## SnSi3CGe3(010) surface (Amm2, no. 38), film thickness 12.3 Å
HSE06 hybrid DFT results
workfunction: 4.78 eV

## AgSeO3, neutral Se_Ag in a sheet, periodic cell with 20 atoms
DFT (PBEsol) results
workfunction: 5.57 eV

## Ba2MgAs2 (Cmc21), (100) surface, 6.8 Å film
DFT (PBEsol) results
workfunction: 3.18 eV

## Co2Rh3Ru(11-20) surface (P3m1, no. 156), film thickness 5.3 Å
DFT (PBEsol) results
workfunction: 4.71 eV

## Hf2ZrNi (P4/mmm), (110) surface, 6.7 Å film
HSE06 hybrid DFT results
workfunction: 3.76 eV

## zircon-type ytterbium orthovanadate(100) surface, film thickness 3.5 Å
DFT-LDA results
remark: doubtful
workfunction: 7.03 eV

## Al4Ni2CoIr(100) surface (I4mm, no. 107), film thickness 8.0 Å
HSE06 hybrid DFT results
workfunction: 5.00 eV

## AgHfSc, film, in (001) orientation,, film thickness ca. 12 Å, Miller indices {001} referred to the underlying tetragonal lattice
DFT-LDA results
workfunction: 3.26 eV

## Sr6PtBi2 (P-62m), (10-10) surface, 22.9 Å film
optPBE-vdW results
workfunction: 2.66 eV

## MgCaBa6, film, in (100) orientation,, ~10 Å thick ({110} of the parent tetragonal lattice), outermost Ca replaced by Y
DFT (PBEsol) results
workfunction: 2.47 eV

## Ti4C3O(11-20) surface (R-3m, no. 166), film thickness 7.6 Å
r2SCAN+rVV10 results
workfunction: 3.50 eV

## YScSb2 (P-3m1), (11-20) surface, 12.6 Å film
r2SCAN meta-GGA results
workfunction: 4.22 eV